First-principles data

At the r2SCAN+rVV10 level, SnCl4(ads) on clean Ru(0001) (coverage 0.99 per nm², reacted: split into Sn (on Ru) and 4 × Cl (on Ru), 4 Sn-Cl bonds opened) (remark: this method missed its lab check) shows an energy change on reactive adsorption of the gas-phase molecule (negative if exothermic) of -6.96 eV.